DFT results

formula & symmetry & theory & bandgap difference (lowest direct − fundamental, DD-r2SCANH) [eV] \\
\hline
SiBS3 & P-3 & DD-r2SCANH & 0.44 \\